Calculated properties

amorphous Ga-Zn oxide (Ga:Zn = 1:2), Zn atom (bonded to 4 O; 1.97 Å from the defect) at an O vacancy (charge +2; the missing O was bonded to 1 Ga and 2 Zn; nearest metals Zn at 2.0 Å, Ga at 2.0 Å, Zn at 2.2 Å, Ga at 3.2 Å and Zn at 3.2 Å) by HSE06 on r²SCAN geometries (remark: such values missed their lab check; a learned potential made the glass; includes a lasting rearrangement of the glass) -> nuclear quadrupole coupling constant C_Q of ⁶⁷Zn -20.9 MHz